Calculated properties

Task: estimate the DFT (r2SCAN) result for Y2NiAuC (P4/mmm).
Answer: spectral position of the reflectivity minimum 520 nm and dip reflectance 43 %

Q: What does DFT (r2SCAN) give for YPdAu2 (Fmmm, orthorhombic)?
A: The spectral position of the reflectivity minimum is 520 nm and the dip reflectance is 42 %.

Q: What does DFT (r2SCAN) give for Y2Rh4AlGe3 (P-4m2, tetragonal)?
A: The spectral position of the reflectivity minimum is 560 nm and the dip reflectance is 47 %.

Q: What does DFT (r2SCAN) give for BaCa2MgAg4 (R-3m, rhombohedral)?
A: The spectral position of the reflectivity minimum is 670 nm and the dip reflectance is 66 %.

Q: What does DFT (r2SCAN) give for Ce6Mg23P (Fm-3m, cubic)?
A: The spectral position of the reflectivity minimum is 530 nm and the dip reflectance is 58 %.

Q: What does r2SCAN+rVV10 give for BaPdBr5 (C2/c, monoclinic)?
A: The spectral position of the reflectivity minimum is 440 nm and the dip reflectance is 11 %.

Task: estimate the DFT (r2SCAN) result for Ti3Mn2Ir (P4/mmm, tetragonal).
Answer: spectral position of the reflectivity minimum 510 nm and dip reflectance 53 %

Task: estimate the DFT (r2SCAN) result for PtAgSb (F-43m).
Answer: spectral position of the reflectivity minimum 490 nm and dip reflectance 27 %

Q: What does DFT (r2SCAN) give for BaSrAuGe2Si (Fmmm, orthorhombic)?
A: The spectral position of the reflectivity minimum is 410 nm and the dip reflectance is 40 %.

Task: estimate the DFT (r2SCAN) result for Ca3MgAl (Pm-3m, cubic).
Answer: spectral position of the reflectivity minimum 550 nm and dip reflectance 44 %

Q: What does DFT (r2SCAN) give for Ag3Au2Zn3 (Pmmm, orthorhombic)?
A: The spectral position of the reflectivity minimum is 550 nm and the dip reflectance is 71 %.

Q: What does DFT (r2SCAN) give for Sc3RuSi3 (C2/m, monoclinic)?
A: The spectral position of the reflectivity minimum is 700 nm and the dip reflectance is 42 %.

Task: estimate the DFT (r2SCAN) result for La2ZrRh4As3 (P-4m2, tetragonal).
Answer: spectral position of the reflectivity minimum 520 nm and dip reflectance 44 %

Task: estimate the DFT (r2SCAN) result for Mg8RuCu2 (Immm, orthorhombic).
Answer: spectral position of the reflectivity minimum 520 nm and dip reflectance 64 %

Task: estimate the DFT (r2SCAN) result for VCrMn (P4mm, tetragonal).
Answer: spectral position of the reflectivity minimum 460 nm and dip reflectance 48 %

Task: estimate the DFT (r2SCAN) result for Sc3Pt3CuGe2 (P-62m).
Answer: spectral position of the reflectivity minimum 620 nm and dip reflectance 43 %

Task: estimate the r2SCAN+rVV10 result for La8P3OTe4 (R-3m, rhombohedral).
Answer: spectral position of the reflectivity minimum 700 nm and dip reflectance 13 %

Task: estimate the DFT (r2SCAN) result for Hf3ZrAu2 (P4mm, tetragonal).
Answer: spectral position of the reflectivity minimum 480 nm and dip reflectance 50 %

Q: What does DFT (r2SCAN) give for CaYGa (P63/mmc)?
A: The spectral position of the reflectivity minimum is 450 nm and the dip reflectance is 43 %.

Task: estimate the DFT (r2SCAN) result for Ba3CaSb2O6 (P-3m1).
Answer: spectral position of the reflectivity minimum 420 nm and dip reflectance 11 %

Task: estimate the DFT (r2SCAN) result for BaCoAl4 (Pmma, orthorhombic).
Answer: spectral position of the reflectivity minimum 700 nm and dip reflectance 48 %

Task: estimate the r2SCAN+rVV10 result for USnTe (P4/nmm).
Answer: spectral position of the reflectivity minimum 540 nm and dip reflectance 34 %

Q: What does DFT (r2SCAN) give for BaYMg2 (P4/mmm, tetragonal)?
A: The spectral position of the reflectivity minimum is 580 nm and the dip reflectance is 47 %.

Q: What does DFT (r2SCAN) give for antiperovskite Ti3AlN?
A: The spectral position of the reflectivity minimum is 740 nm and the dip reflectance is 42 %.